Within r2SCAN, MoTiPb2O6 (Fm-3m) is found to have a computed energy gap of 0.00 eV. Within MACE-MPA-0 (machine-learned potential), Ge3As4 (P31c) is found to have a bulk elastic modulus of 39 GPa. Within MACE-MPA-0 (machine-learned potential), wurtzite MgS (P63mc) is found to have a G_VRH of 19.26 GPa, an isotropic Young's modulus in the Voigt–Reuss–Hill (VRH) scheme of 51.70 GPa, a stiffness matrix element C11 of 81.83 GPa, a stiffness matrix element C12 of 46.31 GPa, a stiffness matrix element C13 of 40.12 GPa and a stiffness matrix element C33 of 76.47 GPa. Within MACE-MPA-0+D3(BJ) (machine-learned potential), GeC3O8 (C2) (remark: without LO-TO splitting) is found to have a highest optical phonon frequency at Γ of 1151 cm^-1.